Computed values

gaseous MoCp(CO)3, name: tricarbonyl(cyclopentadienyl)molybdenum by B2GP-PLYP-D3(BJ)//ωB97X-D3(BJ) => IP_vert 7.82 eV
amorphous indium gallium zinc oxide with an atomic ratio of In:Ga:Zn = 3:2:1, In atom (bonded to 4 O; to 5 O without the defect; 2.64 Å from the defect) at an O vacancy (charge +2; the missing O was bonded to 2 In and 1 Zn; nearest metals In at 2.3 Å, In at 2.6 Å, Zn at 2.8 Å, Ga at 2.9 Å and Ga at 3.4 Å) by LAK on r2SCAN geometries (remark: such values missed their lab check, which had only other elements; a learned potential made the glass) => ¹¹⁵In NQCC (C_Q) 198 MHz
gaseous MoF, name: molybdenum monofluoride by binary-encounter-Bethe (BEB) theory on Hartree-Fock orbitals with an ωB97M-V threshold (remark: not checked against measurements; Hartree-Fock's electronic state may differ from DFT's) => total electron ionization cross section at 50 eV 5.80 Å², total electron ionization cross section at 70 eV 6.15 Å², total electron ionization cross section at 100 eV 6.09 Å², total electron ionization cross section at 200 eV 5.07 Å², total electron ionization cross section at 500 eV 3.13 Å², total electron ionization cross section at 1000 eV 1.94 Å²
amorphous indium gallium zinc oxide with an atomic ratio of In:Ga:Zn = 10:1:1, O atom (bonded to 4 In at 2.17 to 2.33 Å), defect-free, quenched sample 1 by HSE06 on r2SCAN geometries (remark: such values missed their lab check; a learned potential made the glass) => ¹⁷O QCC (C_Q) -2.95 MHz
Mo [Im-3m], under a constant hydrostatic pressure of 4 GPa, in tension along [100], other stresses relaxed, stress and strain counted from the hydrostatic state by r2SCAN meta-GGA => strain enthalpy at 1% tensile strain 2.0 meV per atom, strain enthalpy at 2.5% tensile strain 12.0 meV per atom, strain enthalpy at 5% tensile strain 46.1 meV per atom, strain enthalpy at 7.5% tensile strain 98.1 meV per atom, strain enthalpy at 10% tensile strain 163.0 meV per atom, strain enthalpy at 12.5% tensile strain 235.2 meV per atom
amorphous SiO$_{2}$ surface with an OH density of 4.1 nm⁻², reaction O-H* + GaCl3 → O-GaCl2* + HCl, 1.45 nm² cell by rev-vdW-DF2//r2SCAN+rVV10 (remark: r2SCAN+rVV10 missed its lab check on barriers; one patch of a glass that a learned potential made; the adsorbed and transition states count from slightly different forms of the surface; the reference surface relaxed to a lower form; the slab has a lower form) => E$_{a}$ from the adsorbed state 0.79 eV
bare, unpassivated NiSi(010) (space group No. 62, Pnma setting, b shortest), C atom (bonded to O and Mo, and to Si and Ni of the surface) of intact adsorbed Mo(CO)6, coverage 0.89 per nm² by RPBE ΔSCF on r2SCAN+rVV10 geometries (remark: its lab check passed, but had no case like this; the thin slab distorts; the surface is metastable, as it has a lower form; at best metastable, as a reacted form is lower; a bond of the surface opens) => binding energy E$_{b}$ of the carbon 1s level with respect to the Fermi energy after calibration to one experimental line 284.11 eV
InGaZnO$_{4}$ [No. 10], ($\mathrm{F_{O}}$ + $\mathrm{N_{O}}$) complex, Ga and Zn ordered in rows, charge +1, spin 1/2, on the O site with 2 Ga and 2 Zn at a mean 2.03 Å and the O site with 3 In and 1 Zn at a mean 2.12 Å, about Cs symmetry, nucleus: In with 5 O at 2.10 to 2.20 Å and 1 F at 2.30 Å, 3.3 Å from the atom with the most spin by DD-PBE0 on HSE06 geometries (remark: the isotropic part lacks core polarization) => A$_{iso}$(¹¹⁵In) -26.4 MHz, axial hyperfine parameter b for indium-115 (with A∥ = a + 2b) 0.37 MHz
Pd$_{2}$Si [No. 189], O atoms dispersed at random in the lattice interstices, 3.2 per 100 lattice sites, atoms at rest, averaged over directions by r2SCAN + Kubo-Greenwood on PBEsol geometries (remark: not checked against measurements; part may come from the host's own distortion; many defects may have changed form on relaxing; a cell changed shape, which a film might not allow) => electrical resistivity in the T → 0 limit 117 μΩ cm, residual electrical resistivity normalized by defect concentration 37 μΩ cm per % of sites
the gas-phase reaction LuEt3 → LuHEt2 + C2H4 by PBE0-D3(BJ) => transition-state imaginary wavenumber (magnitude) 220 cm-1, transition-state C-H bond length (bond being broken) 2.057 Å, transition-state Lu-C bond length (bond being broken) 2.533 Å, transition-state Lu-H bond length (bond being formed) 1.993 Å
polar Pca2₁ phase of Hf$_{0.5}$Zr$_{0.5}$O$_{2}$ with 12.5 cat.% La and compensating vacancies on 3.12% of O sites, (111) film at 0% biaxial strain, one quasi-random Hf14Zr14La4O62 cell, single domain, axis 1 the long one and 3 along the polarization as counted from fluorite by r2SCAN+rVV10 (remark: not checked against measurements; functionals disagree widely) => out-of-plane d$_{33}$,f of a substrate-clamped film -3.54 pm/V
HfF$_{4}$(100) facet, reaction Hf* + 4 F* + 2 SiI4(g) → Hf vacancy + HfF2I2(g) + 2 SiFI3(g) at a top Hf atom (originally bonded to 6 F), 1.52 nm² cell by r2SCAN+rVV10 (remark: this method missed its lab check on which materials etch) => total reaction energy per atom removed 3.14 eV
an isolated pair of neutral H and Sr atoms, lowest electronic state found, classical scattering by the repulsive part of the potential, by centre-of-mass energy by scalar-relativistic PBE0 (remark: not checked against measurements) => MTCS at 100 eV 1.12 Å², MTCS at 300 eV 0.479 Å², MTCS at 1000 eV 0.156 Å², MTCS at 3000 eV 0.0493 Å²
the first transition state in the aqueous cleavage of the Si-O bond of SiF-O at a corner of the cube Si8O12, whose other corners bear H (a cluster model of SiO2) by water, 3 further explicit waters, in pure water, associative path; at this point: Si-O forms by B3LYP-D4/C-PCM => Si–O(leaving group) distance 1.627 Å, magnitude of the imaginary wavenumber 125 cm-1, silicon–oxygen separation along the forming bond 2.232 Å, bond angle between the attacking and departing groups 83 deg
Ru(tmm)(CO)2 adsorbed on Ru(0001) precovered with 9.8 O per nm², 1.02 nm² cell, tmm: trimethylenemethane by RPBE//rev-vdW-DF2 (remark: the same calculation in rev-vdW-DF2 missed its lab check on clean surfaces) => energy of formation from Ru(s), CH$_{4}$(g), H$_{2}$O(g) and H$_{2}$(g) 9.44 eV, change in adsorbate binding energy from the clean surface (positive = weakened, negative = strengthened) 1.74 eV
isolated neutral N–Pb atom pair, lowest electronic state found, classical scattering by the repulsive part of the potential, by centre-of-mass energy by scalar-relativistic r2SCAN (remark: not checked against measurements) => MTCS at 100 eV 3.19 Å², MTCS at 300 eV 1.90 Å², MTCS at 1000 eV 0.960 Å², MTCS at 3000 eV 0.454 Å²
beta-Si$_{3}$N$_{4}$, $\mathrm{Mg_{Si}}$ center, charge -1, spin 1/2, about Cs symmetry, nucleus: N with 3 Si at 1.74 to 1.77 Å, 2.85 Å from the atom with the most spin, mean of 2 alike by r2SCAN on HSE06 geometries => ¹⁴N NQCC -1.46 MHz, net unpaired spin inside the atomic Voronoi polyhedron 0.090 electrons
clean Si(001)-2×1 at an in-plane strain of +1.5%, reaction SiH4(g) → SiH3* + H* (dissociative adsorption) at the two atoms of one dimer (bare Si and bare Si), 2.44 nm² cell by transition-state theory on r2SCAN+rVV10 (remark: this method missed its lab check on barriers) => log10 of the reaction rate per free site in s⁻¹ from the gas at 1 Torr and 400 °C 4.0, log10 of the reaction rate per free site in s⁻¹ from the gas at 1 Torr and 600 °C 3.8, log10 of the reaction rate per free site in s⁻¹ from the gas at 1 Torr and 800 °C 3.7, log10 of the reaction rate per free site in s⁻¹ from the gas at 1 Torr and 1000 °C 3.6, log10 k (s⁻¹) for barrier crossing from the adsorbed state, 400 °C 10.7, log10 k (s⁻¹) for barrier crossing from the adsorbed state, 600 °C 10.9
gaseous RhClBr, name: bromochlororhodium by CCSD(T)//ωB97X-D3(BJ) (remark: not checked against measurements) => IP_vert 9.90 eV, electron affinity at the fixed neutral geometry 3.39 eV, adiabatic electron affinity EA_ad 3.47 eV, vertical detachment energy (VDE) of the anion 3.59 eV
the aqueous oxidation of the Si-Ge bond of SiH2(GeH3)-GeH3 (a cluster model of SiGe) by H2O2 with HCl, 3 further explicit waters, etchant at 1 mol/L, its parts already together, one-step oxidation by ωB97M-V/SMD//B3LYP-D4 (remark: this method missed its lab check) => free energy of the pre-reaction complex with respect to the isolated reactants at 25 °C 32.1 kJ/mol, Gibbs energy of the transition state relative to the separated reactants (Si-O forms, Ge-O forms, Si-Ge breaks, O-O breaks and H transfer, 25 °C) 139.5 kJ/mol, Gibbs free energy of the product complex relative to the separated reactants at 25 °C -398.1 kJ/mol
fragmentation of an isolated Zr(OH)$_{2}$ molecule into Zr(OH)⁻ and OH upon electron attachment by ωB97M-V//ωB97X-D3(BJ) (remark: not checked against measurements; a ground state's spin is unsure) => thermodynamic threshold (T = 0 K) 4.88 eV
6.25 cat.% Y-doped tetragonal ZrO$_{2}$ (P42/nmc) with 1.56% compensating plus 3.12% uncompensated vacancies on the O sites, stress-free, one quasi-random Zr30Y2O61 cell by r2SCAN meta-GGA (remark: the same calculation in r2SCAN+rVV10 missed its lab check) => relative energy with respect to the ferroelectric Pca2_1 phase -8.8 meV per formula unit
MoP [No. 187], free-standing [2-1-10] nanowire (d = 1.21 nm), 26 atoms per repeat, as Mo13P13 by r2SCAN meta-GGA (remark: magnetic here, unlike the bulk, perhaps spuriously; functionals differ widely on its moments) => highest atom-resolved magnetic moment 0.83 μ_B, minimum atomic magnetic moment m$_{min}$ (negative when opposite to the largest moment) -0.79 μ_B, signed sum of atomic magnetic moments in the 26-atom cell 3.11 μ_B
amorphous In-Ga-Zn oxide (In:Ga:Zn = 1:1:2), Zn atom (bonded to 4 O at 1.93 to 2.11 Å) (the higher in coupling of 2 such), defect-free, quenched sample 2 by LAK on r2SCAN geometries (remark: such values missed their lab check; a learned potential made the glass; the sign means little, as η is near 1) => ⁶⁷Zn quadrupolar coupling constant C_Q 20.1 MHz